Compound & Space group & System & Method & Maximum local spin moment [μ_B] \\
\hline
Li2MnGeSe4 & I-42m & spins parallel & HSE06 hybrid DFT & 4.412 \\
AuFePd4 & Pmmm & parallel magnetic moments & HISS & 3.603 \\